{"formula": "LaNi₄B", "sg": "P6/mmm", "xc": "DFT-r2SCAN", "total e–ph coupling constant": 0.26, "share of the total EPC constant due to the three lowest-frequency phonon branches [%]": 16, "critical temperature for superconductivity [K]": 0.00, "Tc^aniso [K]": 0.00, "γ (with electron-phonon mass enhancement) [mJ/(K² mol of formula units)]": 7.2, "electronic density of states N(EF) for both spin directions [per eV per atom]": 0.40}
{"formula": "CsYZnSe₃", "sg": "Cmcm", "case": "mobile electrons", "xc": "HSE06 + SOC", "Seebeck coefficient (1e+18 cm⁻³ doping, 300 K) [μV/K]": -480, "Seebeck coefficient (1e+19 cm⁻³ doping, 300 K) [μV/K]": -287, "Seebeck coefficient (1e+20 cm⁻³ doping, 300 K) [μV/K]": -126, "Seebeck coefficient (1e+21 cm⁻³ doping, 300 K) [μV/K]": -33}
{"formula": "Sr2ZnBiAs", "sg": "P21/m", "xc": "r²SCAN+rVV10", "remark": "without LO-TO splitting", "maximum zone-center phonon frequency (no LO-TO splitting) [cm-1]": 268}
{"formula": "ZrVF₆", "sg": "Fm3̄m", "case": "F 1s photoelectron line, reference: LiF, in space group 225", "xc": "DFT-r2SCAN", "BE shift [eV]": 5.00, "initial-state contribution to the binding energy shift [eV]": 6.00, "final-state screening contribution to the chemical shift [eV]": -0.99}